{"formula": "Fe2Ca3O7", "sg": "Cmc2_1, no. 36", "xc": "r²SCAN", "average volume per atom [Å³ per atom]": 11.3}
{"formula": "InY3O6", "sg": "Ia-3, no. 206", "xc": "r2SCAN+rVV10", "average volume per atom [Å³ per atom]": 14.4}
{"formula": "SnCdCu2Te2S2", "sg": "C2, no. 5", "xc": "r2SCAN+rVV10", "E_f [eV/atom]": -0.36}
{"formula": "Mn4FeGe", "sg": "Cm", "xc": "r²SCAN", "bulk elastic modulus [GPa]": 80}